Calculated properties

| formula | case | method | remark | lattice thermal conductivity reduction at 300 K [%] | 1/κ_defective − 1/κ_pristine at 300 K [m K/kW] |
|---|---|---|---|---|---|
| GaAs | substitutional Nb on the Ga site, q = +1, S = 1/2, n_def = 1 × 10²⁰ cm⁻³, no scattering by free electrons or holes | HSE06 (partly with r2SCAN force constants) + T-matrix and Boltzmann transport | the same calculation in r2SCAN missed its lab check on dopants that give free carriers; the defect's scattering is probably a little low; leaves out scattering by the defect's spin or reorientation; from a small supercell, whose images affect the defect strongly | 41 | 15 |
| 4H-SiC | interstitial Cl atom, 4H, q = +1, n_def = 1×10²⁰ cm⁻³, without phonon-carrier scattering, isotropic average | PBEsol (partly with r2SCAN force constants) + T-matrix and Boltzmann transport | the same calculation in r2SCAN missed its lab check on dopants that give free carriers; the defect's scattering is probably a little low | 53 | 2.7 |